Simulation summary

TASK predicts that near-interfacial V_O defect with one H atom added, a-Al₂O₃ on a-SiO₂ (2.6 Å into the amorphous Al2O3 from interface 1) (remark: one site in one model; a metastable level in HSE06; the passivant doesn't stay bonded at the defect; includes a wider rearrangement of the stack; its depth differs with its charge; the same calculation in HSE06 missed its lab check) has a trap energy E_T − E_V for the +3/+2 transition, with respect to the a-Al₂O₃ valence band of 3.32 eV.